Sn3NiHf5 (P6_3/mcm, No. 193) by LDA → net magnetic moment 0.00 μB/atom
Pd6MoTi (Pmm2, No. 25) by r2SCAN → net magnetic moment 0.00 μB/atom
InF (Pbcm, No. 57) by r2SCAN+rVV10 → net magnetic moment 0.00 μB/atom
Mg2V4O9 (C2/c) by r2SCAN+U → net magnetic moment 0.00 μB/atom